Computed values

Within r2SCAN+rVV10, CsMn4SbP2 [P4mm, #99] is found to have a maximum on-site magnetic moment of 3.82 Bohr magnetons, a volume magnetization μ0M of 0.00 T, an absolute value of the spin polarization at EF of 0.0 % and a FM stabilisation energy against the most favourable competing order of -295 meV per magnetic atom.
Within DFT (r2SCAN), Mg2VPt3 [P4/mmm, #123] is found to have a maximum on-site magnetic moment of 1.68 Bohr magnetons, a volume magnetization μ0M of 0.00 T, an absolute value of the spin polarization at EF of 0.0 % and a FM stabilisation energy against the most favourable competing order of -69.9 meV per magnetic atom.
CrRuAs [P-62m, #189] was studied in DFT-PBE, where its maximum on-site magnetic moment equals 2.86 Bohr magnetons, its volume magnetization μ0M equals 0.00 T, its absolute value of the spin polarization at EF equals 0.0 % and its FM stabilisation energy against the most favourable competing order equals -91 meV per magnetic atom.
NiPdF6 [R-3, #148] was studied in DFT-PBE, where its maximum on-site magnetic moment equals 1.55 Bohr magnetons, its volume magnetization μ0M equals 0.23 T and its FM stabilisation energy against the most favourable competing order equals 4 meV per magnetic atom. As measured, NiPdF6 (R-3) has a saturation moment per atom of 0.177 μB (LiSbF6 type, 4.2 K, magnetization vs 1/H).
Lu2MnS4 [Fd-3m] was studied in DFT-PBE, where its maximum on-site magnetic moment equals 4.13 Bohr magnetons, its volume magnetization μ0M equals 0.00 T and its FM stabilisation energy against the most favourable competing order equals -11 meV per magnetic atom.
Np2MoO7 [Cmcm, #63] was studied in DFT (r2SCAN) (remark: the magnetic order is undecided), where its maximum on-site magnetic moment equals 2.67 Bohr magnetons and its volume magnetization μ0M equals 0.45 T.
TiCl3 [C2/m] was studied in r2SCAN+U+rVV10, where its maximum on-site magnetic moment equals 0.82 Bohr magnetons, its volume magnetization μ0M equals 0.00 T and its FM stabilisation energy against the most favourable competing order equals -5 meV per magnetic atom.
SrCrHO2 [Ama2, #40] was studied in DFT (r2SCAN), where its maximum on-site magnetic moment equals 2.04 Bohr magnetons, its volume magnetization μ0M equals 0.00 T and its FM stabilisation energy against the most favourable competing order equals -232 meV per magnetic atom.
Within DFT (r2SCAN), BaRuSi [P4/nmm] is found to have a maximum on-site magnetic moment of 0.04 Bohr magnetons, a volume magnetization μ0M of 0.01 T and an absolute value of the spin polarization at EF of 12 %.
CsMnFeSe3 [Ama2, #40] was studied in r2SCAN+rVV10, where its maximum on-site magnetic moment equals 3.87 Bohr magnetons, its volume magnetization μ0M equals 0.00 T and its FM stabilisation energy against the most favourable competing order equals -359.5 meV per magnetic atom.
Within DFT (r2SCAN), LuCoSi [P4/nmm, #129] is found to have a maximum on-site magnetic moment of 0.06 Bohr magnetons and an absolute value of the spin polarization at EF of 17 %.
Within r2SCAN+U, Li3UO4 [I4/mmm, #139] is found to have a maximum on-site magnetic moment of 0.84 Bohr magnetons, a volume magnetization μ0M of 0.00 T and a FM stabilisation energy against the most favourable competing order of -4 meV per magnetic atom.
Within r2SCAN+U, CuNiF6 [P21/c, #14] is found to have a maximum on-site magnetic moment of 1.15 Bohr magnetons, a volume magnetization μ0M of 0.13 T and a FM stabilisation energy against the most favourable competing order of -54 meV per magnetic atom.
SrYFeO4 [Pmma, #51] was studied in r2SCAN+U, where its maximum on-site magnetic moment equals 3.82 Bohr magnetons, its volume magnetization μ0M equals 0.00 T and its FM stabilisation energy against the most favourable competing order equals -300 meV per magnetic atom.
KLaVO4 [P4/nmm, #129] was studied in r2SCAN+rVV10, where its maximum on-site magnetic moment equals 0.68 Bohr magnetons, its volume magnetization μ0M equals 0.00 T and its FM stabilisation energy against the most favourable competing order equals -46 meV per magnetic atom.
Li3VH6 [R-3, #148] was studied in DFT (r2SCAN), where its maximum on-site magnetic moment equals 1.28 Bohr magnetons, its volume magnetization μ0M equals 0.00 T and its FM stabilisation energy against the most favourable competing order equals -2 meV per magnetic atom.